DFT results

RbFe(CO3)(SeO3) in R3 by r2SCAN+U+rVV10 -> energy above the convex hull of competing phases 23 meV/atom
Mn2SnO6 in P-31m by r²SCAN -> calculated band gap volume deformation potential -3.84 eV, dE_g/dP 16.8 meV per GPa, calculated dE_g^dir/d ln V -4.34 eV, magnetic moment increase Δμ/μ under 1% tensile volumetric strain 0.27 %
Sc2Ni2In in I41/amd by r²SCAN -> shear modulus 40 GPa, Young's modulus (Y) 105 GPa
VFeB6 in P6_3/mmc by r²SCAN -> mass density 4.30 g/cc, energy above the convex hull of competing phases 200 meV/atom, atomization energy per atom 5.97 eV per atom, density of states at the Fermi level 0.20 per eV per atom